Calculated properties

H-terminated Ge(111) (one H per top Ge atom) with 2.4 H per nm² replaced by F, removal of one surface atom as GeF2(g), 1.25 nm² surface cell / r2SCAN+rVV10 (remark: not checked against measurements; an upper bound) / removal energy (at the easiest site found, with any ligands taken from the surface): 4.14 eV
initially bare 4H-SiC(11-20), after adsorbing 7.5 S per nm², removal of one surface atom as SiS(g), 1.07 nm² cell / HSE06//r2SCAN+rVV10 (remark: not checked against measurements; an upper bound) / removal energy (at the easiest site found, with any ligands taken from the surface): 5.45 eV